DFT results

ωB97M-V//ωB97X-D3(BJ) run on gas-phase DEA reaction CBr2 + e⁻ → CBr + Br⁻ (remark: not checked against measurements) finished: thermochemical threshold energy at 0 K = -0.60 eV
B2GP-PLYP-D3(BJ)//ωB97X-D3(BJ) run on Br atom elimination from NbOBr2 upon gas-phase electron capture to leave the NbOBr⁻ anion (remark: not checked against measurements) finished: thermochemical threshold energy at 0 K = 2.64 eV